DFT results

formula	space group	method	formation enthalpy [eV per atom]	measured
alpha′-Ga2S3	Cc, #9	r2SCAN	-0.81	formation enthalpy -122.8 kcal/mol (298 K)